* NaSnBr3, S substituting for Br (next to 3 Na and 3 Sn) in a sheet, 1 in 12: GGA-PBEsol substitution energy 1.67 eV
* Cs₂PtH₄ (P4₂/mnm), (100) surface plane, 15.2 Å film: HSE12s theoretical smallest valence-to-conduction band gap at the same k-point 3.979 eV
* Bi2In2Sb2Te9, Mg substituting for Bi in a sheet, 1 in 4: r²SCAN (remark: doubtful) E_vac − EF 5.27 eV
* CaZrV2O8 (I-4m2): HSE theoretical Eg 3.93 eV
* Mo3CoNi2Si3 (Imm2): r²SCAN+rVV10 density of states within about 0.2 eV of the Fermi energy 0.788 states/eV per atom
* Ru₂Co₃ (Immm): LDA (remark: doubtful: it includes the strain energy of another functional's geometry) formation energy 0.20 eV atom⁻¹
* Y₃Zn₄Al₇ (P-1), neutral zinc-site vacancy (9-fold site), 28-atom cell, from the pure elements: HSE (remark: doubtful: it includes the strain energy of another functional's geometry) formation enthalpy 1.07 eV
* ordered BiOCl₀.₅Br₀.₅ (P4mm), ultrathin sheet, 2 layers: vdW-DF-cx theoretical smallest valence-to-conduction band gap at the same k-point 2.827 eV